A neutral N vacancy (next to 4 Ga) in GaAlN2 (P3m1) (32-atom cell, from the pure elements) was studied in DFT-PBE, where its E_f equals 3.29 eV.